Simulation summary

non-crystalline In–Ga–Zn oxide with [In]:[Ga]:[Zn] = 3:2:1, O atom (bonded to 3 In and 1 Ga at 1.96 to 2.25 Å), undefected host, quenched structure no. 4 by LAK on r²SCAN geometries (remark: such values missed their lab check; a learned potential made the glass) => ¹⁷O quadrupole coupling constant (C_Q) 3.73 MHz
an extra K atom in amorphous HfSiO4, charge +1, mean over cells by HSE06 on r²SCAN geometries (remark: not checked against measurements; a learned potential made the glass; a lower path may be missing) => activation barrier for moving 10 Å from the ground-state site 2.82 eV
amorphous In-Ga oxide (In:Ga = 1:2), In atom (bonded to 6 O; 3.98 Å from the defect) at interstitial H (charge -1; as a hydroxyl; nearest metals In at 2.5 Å, In at 2.5 Å, Ga at 2.5 Å, Ga at 2.6 Å and In at 2.6 Å) by LAK on r²SCAN geometries (remark: such values missed their lab check, which had only other elements; a learned potential made the glass; metals trap two of the electrons, and in HSE06 such forms are almost never as stable as charge +1) => ¹¹⁵In NMR quadrupolar coupling parameter C_Q 275 MHz
AlF3 adsorbed on Pt(111) by rev-vdW-DF2 (remark: this method missed its lab check on binding energies) => Gibbs free energy change on adsorption (harmonic) at 200 °C and 10 Pa 0.16 eV, Gibbs free energy change on adsorption (harmonic) at 300 °C and 10 Pa 0.39 eV, Gibbs free energy change on adsorption (harmonic) at 400 °C and 10 Pa 0.62 eV
MoOF<sub>4</sub> on CO-precovered Mo(110) (10.7 CO/nm²), periodic surface cell of 1.12 square nanometres by optB88-vdW//rev-vdW-DF2 (remark: the same calculation in rev-vdW-DF2 missed its lab check on clean surfaces; a ligand has nearly left the adsorbed molecule; it may split as it lands; it binds differently on the clean surface) => ΔΔE_ads vs. clean surface (positive = weaker binding) 2.66 eV
the gas-phase ligand exchange HfF4 + SnCl4 → HfClF3 + SnCl3F by ωB97M-V//ωB97X-D3(BJ) => Eckart tunnelling factor κ at 100 °C for the highest TS 1, Eckart tunnelling factor κ at 200 °C for the highest TS 1, Eckart tunnelling factor κ at 300 °C for the highest TS 1, Eckart tunnelling factor κ at 400 °C for the highest TS 1
rearranged form of bare monoclinic HfO2(001), then modified (O replaced by 2 F: 2.8 per nm²), recoil ejection of HfF2 from the surface, kick along the outward normal to the group HfF2 as a whole with ligands that it shared with its neighbours, which has 4 Hf-O and 2 F-Hf bonds to the surface and whose Hf lies 1.21 Å below the highest atom, 1.06 nm² cell at 0 K by RPBE on r²SCAN geometries (remark: not checked against measurements; may be of another electronic state than r2SCAN's) => single-point removal energy of neutral HfF<sub>2</sub> with no geometry optimization 14.90 eV
CH<sub>2</sub>CH(O)CCH adsorbate on Rh(100) by rev-vdW-DF2 (remark: this method missed its lab check) => formation energy relative to CH<sub>4</sub>(g), H<sub>2</sub>O(g) and H<sub>2</sub>(g) 3.92 eV
In diffusion along the coincidence interface between Ru (0001) and the Ti-terminated (111) face of TiN, 16:13 coincidence cell, rotation angle 13.9°, TiN strained by 0.3% and 0.3% by r²SCAN (remark: this method missed its lab check; an idealized interface) => ΔE<sub>seg</sub> (reference: most stable solute site in bulk Ru, negative = segregation favored) -0.73 eV
Pca2₁ HfO<sub>2</sub> with Y on 12.5% and Mo on 6.25% of the cation sites, fully relaxed, single Hf<sub>26</sub>Y<sub>4</sub>Mo<sub>2</sub>O<sub>64</sub> SQS by PBEsol => one third of the trace of the static dielectric tensor at fixed strain 24.4, κ along the long axis a (static, fixed strain) 20.5, κ along b (static, fixed strain) 27.4, polar-axis (c) static dielectric constant, strain-clamped 25.2
the aqueous cleavage of the Si-O bond of Si(C6H5)(OH)2-OSiH3 (a cluster model of a low-k film or a silane's monolayer) by acid hydrolysis with H3O⁺, 3 further explicit waters, etchant at 1 mol/L, associative path by LC-ωPBE-D3(BJ)/SMD//B3LYP-D4 (remark: this method missed its lab check; probably too high, as the hydronium must stay beside the bond) => Gibbs free energy of association of the separated reactants into the reactant complex at 25 °C 31.7 kJ mol⁻¹, Gibbs free energy of the first transition state (Si-O bond formation and H transfer) relative to the separated reactants at 25 °C 79.4 kJ mol⁻¹, ΔG(INT) vs. separated reactants (adduct, 25 °C) 74.7 kJ mol⁻¹, G(TS2) − G(separated reactants) for Si–O bond breaking with H transfer at 25 °C 74.2 kJ mol⁻¹, Gibbs free energy of the product complex relative to the separated reactants at 25 °C 51.7 kJ mol⁻¹
Si-site In complexed with H in the vicinity of the Si(001)–HfO<sub>2</sub> interface, 3.0 Å into the silicon from its upper (001) interface with HfO<sub>2</sub> (interface 1) by HSE06 (remark: one site in one model; its depth differs with its charge; this method missed its lab check) => a<sub>iso</sub> (29Si, atom with the most spin, q = +1) -25.0 MHz